Calculated properties

compound & space group & system & functional & isotropic ¹⁴N hfcc [MHz] & axial part b of the ¹⁴N hyperfine interaction (A∥ = a$_{iso}$ + 2b) [MHz] & ¹⁴N quadrupole coupling constant e²qQ/h [MHz] & net unpaired spin inside the atomic Voronoi polyhedron [electrons] \\
\hline
BN & F-43m & Si on B's site next to a vacancy of B, charge -1, spin 1/2, about Cs symmetry, nucleus: N with 4 B at 1.56 to 1.59 Å, 2.43 Å from the atom with the most spin & DD-PBE0 on HSE06 geometries & 8.66 & 2.71 & 0.14 & 0.042 \\